{"formula": "LaCoPoO₆", "sg": "P312, No. 149", "xc": "DFT-PBEsol", "energy of formation [eV/atom]": -1.66}
{"formula": "SrMgSn", "sg": "Pnma", "case": "(100) surface, 8.1 Å film", "xc": "DFT-r2SCAN", "surface energy [J/m2]": 0.99}
{"formula": "Mg₄CuO₅(110)", "sg": "I4/mmm, No. 139", "case": "4.2 Å thin film", "xc": "HSEsol", "largest spin moment on one atom [μB]": 0.743}
{"formula": "CrCo₂(001)", "sg": "Cmcm, No. 63", "case": "9.8 Å thin film", "xc": "PBEsol+DMFT", "largest lasting moment of a d shell in the paramagnet [μB]": 2.256, "largest instantaneous moment of a d shell [μB]": 3.019, "mass enhancement of the quasiparticles": 2.175}
{"formula": "fcc Pd", "case": "substitutional yttrium atom (Y_Pd), on 1 of 27 sublattice sites", "xc": "r2SCAN+SOC", "density of states within about 0.4 eV of the Fermi level [states/eV per atom]": 1.480}
{"formula": "Ti₂Ag₅(110)", "sg": "I4/mmm, No. 139", "case": "8.2 Å thin film", "xc": "EAM (force field)", "surface energy [J/m2]": 1.10}
{"formula": "stillwellite-type BaBAsO₅", "case": "neutral oxygen-site vacancy (V_O) (next to 1 As), 24 atoms per supercell", "xc": "DFT-HSE06", "mean outward shift of the defect site's first shell of neighbours [Å]": -0.197, "largest shift of a host atom [Å]": 0.269}
{"formula": "MgNbRuAl", "sg": "F4̄3m, No. 216", "xc": "DFT-r2SCAN", "volume [Å³/atom]": 15.5}